First-principles data

At the HSE06 level, the Co_Zr defect in monoclinic zirconium dioxide (space group P2₁/c) (N↑ − N↓ equivalent to 5 μB at q = 0 and 4 μB at q = -1) (remark: such energies were too low in their lab check) shows a vertical optical emission energy, conduction band to defect, charge 0 before capture of 3.08 eV. According to DD-r²SCAN, the Os_Si defect in 4H-silicon carbide (space group P6₃mc) (Si k-site, spin moment 1 μB at q = +1, 0 μB at q = 0, not the ground-state structure at q = 0 but a metastable one) (remark: such values missed their lab check) has a vertical optical emission energy, conduction band to defect, charge +1 before capture of 1.99 eV, a vertical photoionization energy for electron emission from charge state 0 of 2.48 eV, an E_em for hole capture at q = 0 (vertical, if radiative) of 1.02 eV and a vertical valence-band-to-defect transition energy, initial charge +1 of 1.51 eV. At the HISS level, Vac_N–Si_Ga in wurtzite gallium(III) nitride (net spin moment: 1 μB for charge +3, 0 μB for charge +2, metastable defect configuration for charge +3) (remark: one charge is never the lowest (negative U); the pair isn't bound at some charges; such values missed their lab check) shows a vertical optical emission energy, conduction band to defect, charge +3 before capture of 2.45 eV and a vertical valence-band-to-defect transition energy, initial charge +3 of 1.61 eV. According to HSE06, the Se_O defect in m-hafnia (O site type: 3 × Hf at mean 2.08 Å, spin polarization 0 μB at q = 0 and 1 μB at q = -1) (remark: the host also self-traps holes; such energies were too low in their lab check) has an E_em for hole capture at q = -1 (vertical, if radiative) of 4.63 eV. According to r2SCAN, the Bi_In defect in bixbyite indium(III) oxide (space group Ia3̄) (In site type: 6 × O at mean 2.19 Å, spin polarization 1 μB at q = +1 and 0 μB at q = 0) (remark: the host also self-traps holes; such energies were too low in their lab check) has an E_em for hole capture at q = 0 (vertical, if radiative) of 0.49 eV. At the DD-r²SCAN level, the Siᵢ defect in α-quartz silicon dioxide (N↑ − N↓ equivalent to 1 μB at q = +3 and 0 μB at q = +2) (remark: one charge is never the lowest (negative U); an unsure charge correction; such values missed their lab check) shows a vertical optical emission energy, conduction band to defect, charge +3 before capture of 5.56 eV, a vertical photoionization energy for electron emission from charge state +2 of 9.46 eV, an E_em for hole capture at q = +2 (vertical, if radiative) of 1.12 eV and a vertical valence-band-to-defect transition energy, initial charge +3 of 5.02 eV. At the DD-r²SCAN level, the Rh_Si defect in β-silicon nitride (N↑ − N↓ equivalent to 1 μB at q = 0 and 2 μB at q = -1) (remark: such values missed their lab check) shows a vertical optical emission energy, conduction band to defect, charge 0 before capture of 3.68 eV, a vertical photoionization energy for electron emission from charge state -1 of 5.18 eV, an E_em for hole capture at q = -1 (vertical, if radiative) of 1.77 eV and a vertical valence-band-to-defect transition energy, initial charge 0 of 3.27 eV. According to HSE06, interstitial As in diamond cubic Si (space group Fd-3m) (net spin 1 μB at charge 0 and 0 μB at charge -1) (remark: such energies were too low in their lab check) has a vertical optical emission energy, conduction band to defect, charge 0 before capture of 0.23 eV, a vertical photoionization energy for electron emission from charge state -1 of 0.49 eV, an E_em for hole capture at q = -1 (vertical, if radiative) of 0.65 eV and a vertical valence-band-to-defect transition energy, initial charge 0 of 0.91 eV. At the r2SCAN level, the Li_Ga defect in monoclinic gallium(III) oxide (Ga site surrounded by 6 O atoms averaging 2.00 Å away, m_tot(q = -1) = 1 μB, m_tot(q = -2) = 0 μB, q = -1 not in its ground-state configuration) (remark: the host also self-traps holes; such energies were too low in their lab check) shows an E_em for hole capture at q = -2 (vertical, if radiative) of 0.30 eV and a vertical valence-band-to-defect transition energy, initial charge -1 of 1.38 eV. According to HSE06, the Co_Si defect in zinc-blende SiGe (ordered alloy, total magnetic moment 2 μB for q = -1 and 3 μB for q = -2) (remark: such energies were too low in their lab check) has a vertical optical emission energy, conduction band to defect, charge -1 before capture of 0.41 eV, a vertical photoionization energy for electron emission from charge state -2 of 0.58 eV, an E_em for hole capture at q = -2 (vertical, if radiative) of 0.51 eV and a vertical valence-band-to-defect transition energy, initial charge -1 of 0.68 eV. At the DD-r²SCAN level, Pd on Al's site in alpha-Al2O3 (space group R-3c) (net spin 1 μB at charge 0 and 2 μB at charge -1) (remark: such values missed their lab check) shows a vertical optical emission energy, conduction band to defect, charge 0 before capture of 4.32 eV, a vertical photoionization energy for electron emission from charge state -1 of 7.40 eV, an E_em for hole capture at q = -1 (vertical, if radiative) of 2.75 eV and a vertical valence-band-to-defect transition energy, initial charge 0 of 5.82 eV. According to HSE06, Ag on Ti's site in rutile TiO2 (space group P42/mnm) (net spin 1 μB at charge -2 and 0 μB at charge -3) (remark: depends on the cell's size; the host also self-traps holes; such energies were too low in their lab check) has an E_em for hole capture at q = -3 (vertical, if radiative) of 1.00 eV and a vertical valence-band-to-defect transition energy, initial charge -2 of 2.64 eV. At the HSE06 level, Sn on In's site next to a vacancy of O in InGaZnO4 (space group P2/m) (with its cations ordered, on the In site with 6 O neighbours at a mean 2.19 Å and the O site with 3 In + 1 Zn neighbours at a mean 2.12 Å, net spin 1 μB at charge +2 and 0 μB at charge +1) (remark: one charge is never the lowest (negative U); the pair isn't bound at some charges; such energies were too low in their lab check) shows a vertical optical emission energy, conduction band to defect, charge +2 before capture of 0.16 eV, a vertical photoionization energy for electron emission from charge state +1 of 2.11 eV, an E_em for hole capture at q = +1 (vertical, if radiative) of 0.91 eV and a vertical valence-band-to-defect transition energy, initial charge +2 of 2.86 eV.